Simulation summary

Compound & Space group & System & Theory & Workfunction [eV] \\
\hline
(101̄1) Y₂Ni₂Se surface & R3̄m & 13.4 Å thick & GGA-PBEsol & 2.84 \\
(010) LaSbP₂ surface & Cm & 15.9 Å thick & GGA-PBEsol & 4.26 \\